* first intermediate in the aqueous cleavage of the Si-B bond of SiF3-BH3⁻ (a cluster model of boron-doped silicon) by HF, 3 further explicit waters, etchant at 1 mol/L, associative path; at this point: adduct: B3LYP-D4/C-PCM Si-B distance (bond to the leaving group) 1.995 Å